At the LAK with a full core hole on r²SCAN geometries level, an O atom (neighbours Zn at 1.95 Å (which has 4 O), In at 2.06 Å (5 O), In at 2.16 Å (5 O), In at 2.64 Å (6 O)) in amorphous indium gallium zinc oxide with an atomic ratio of In:Ga:Zn = 2:1:2 (defect-free, melt-quenched sample 4, broadened by 1 eV, energy scale aligned to the experimental peak of ZnO) (remark: not checked against measurements; a learned potential made the glass) shows a peak cross-section of the O K-edge absorption (1st of 3 peaks) of 0.94 Mb, a peak cross-section of the O K-edge absorption (2nd of 3 peaks) of 0.71 Mb and a peak cross-section of the O K-edge absorption (3rd of 3 peaks) of 0.72 Mb.